Calculated properties

compound, case, theory, remark, result
β-silicon nitride, "Ta_i center, charge 0, spin 1/2, about S6 symmetry, nucleus: Si with 4 N at 1.73 to 1.75 Å, 3.48 Å from the atom with the most spin, mean of 6 alike", PBEsol on HSE06 geometries, the isotropic part lacks core polarization, isotropic ²⁹Si hyperfine coupling a -0.55 MHz; axial ²⁹Si hyperfine coupling b (A∥ = a + 2b) -0.37 MHz
zincblende gallium arsenide, "Zn_i center, +2 charge state, 1 × 10²⁰ defects per cm³, at 300 K within the relaxation time approximation, excluding scattering by free carriers", PBEsol (partly with r²SCAN force constants) + T-matrix and Boltzmann transport, the same calculation in r2SCAN missed its lab check on dopants that give free carriers; the defect's scattering is probably a little low, phonon frequency (below which 50% of the heat is carried) 1.2 THz; phonon mean free path (below which 50% of the heat is carried) 270 nm
near-interface H interstitial at coherently strained Al0.25Ga0.75As on GaAs(001), "5.6 Å into the Al0.25Ga0.75As from interface 1, bonded to 1 As + 1 Ga at charge +1, bonded to 1 Al at charge -1", HISS, one site in one model; the same calculation in HSE06 missed its lab check, effective correlation energy U (charge 0) -0.97 eV
"Gd-doped m-ZrO2 (P21/c), 6.25 cat% Gd, with 1.56% compensating O vacancies", "+1% biaxial strain relative to the polar phase's (111) plane, lowest-energy orientation for this phase, one Zr30Gd2O63 SQS cell", r2SCAN meta-GGA, not checked against measurements, "mean static permittivity (at fixed strain) 21.4; static permittivity normal to the film (at fixed strain, with its long axis at about 55° to the film's normal, its twofold axis at about 55° to the film's normal and the normal within its obtuse angle) 22.4; mean optical permittivity 4.95; lowest principal static permittivity (at fixed strain) 18.9; middle principal static permittivity (at fixed strain) 22.1; highest principal static permittivity (at fixed strain) 23.1"